Simulation summary

Compound  Space group  System  Method  Remark  Result
orthorhombic ordered Zr0.75Hf0.25O2  Amm2  -3% uniaxial strain along [100], other dimensions held  PBE  -  directional harmonic mean hole mass ⟨1/m_h*⟩⁻¹ 1.232 m_0; strain energy 12.33 meV per atom; uniaxial stress σ (positive in tension) -11.31 GPa
tetragonal CaMnPb2  I4/mmm  -  PBE  not the ground state  DOS within ~0.2 eV of E_F 0.822 states/eV per atom; spin polarization ratio near the Fermi energy -29.76 %; largest on-site spin moment 3.733 μB
Pt3SSe5  P3m1  +2% biaxial strain in the (0001) plane  rev-vdW-DF2  -  DOS within ~0.2 eV of E_F 0.231 states/eV per atom; strain energy 8.780 meV per atom; avg. in-plane stress (+ = tension) 3.426 GPa
tetragonal NiZr2  I4/mcm  at 2 GPa  AM05  -  DOS within ~0.2 eV of E_F 1.003 states/eV per atom
monoclinic PtTaTe4  P2/m  -  PBE+D3(BJ)  -  mass density 9.434 g/cc; mean NN distance 2.735 Å; cell length a 5.820 Å; cell length b 3.840 Å; length of lattice vector c 6.983 Å; β angle of the conventional unit cell 91.19 deg
hexagonal Cr3Fe3Ge2  P-6m2  -  PBEsol  -  magnetic moment 0.71 Bohr magnetons per atom
C  -  sheet, +1.5% uniaxial strain in its plane, at right angles to a shortest lattice vector  LDA  doubtful: the gap is so narrow that the bands may be crossed or inverted  calculated minimum direct band gap 0.015 eV
platinum disulfide (PtS2)  -  atomically thin sheet  PBEsol  -  ionization potential (IP) 6.36 eV